Simulation summary

Q: What does CCSD(T)//ωB97X-D3(BJ) give for ion-pair production in the gas phase (e + SiF4(NH3) → NH3⁺ + SiF4⁻ + e) (remark: not checked against measurements)?
A: The thermochemical threshold energy at 0 K is 10.90 eV.